DFT results

AsB4P3 (space group P3m1), (11-20)-oriented surface, t_film = 6.5 Å; HSE; E_surf: 1.63 J/m2
rocksaline MgMoN2, Ca_{Mo} defect, site fraction 1/8; r2SCAN+D3(BJ)-ATM (remark: doubtful: the moment doesn't fit the electron count, so bands are partly filled on this k-mesh); cell spin magnetic moment: 2.125 μB; maximum site-projected spin moment: 0.362 μB
NbTa4Te4 (space group I4/m); DFT-LDA (remark: doubtful: it includes the strain energy of another functional's geometry); energy relative to the composition-weighted average of Nb5Te4 and Ta5Te4 in their I4/m forms: 24.76 meV/atom
InAl2BN4 (space group P-42m), Ti substituting for In, 1 in 8; GGA-PBEsol; substitution energy E_sub: -2.74 eV